Computed values

* cubic gallium mononitride: HSE06 calculated E_g 3.04 eV; vs experimental value: band gap = 3.3 eV (zincblende, 0 K, direct)
* Mg2Cd2ZnSe5 (I-4m2): r²SCAN+rVV10 calculated E_g 1.81 eV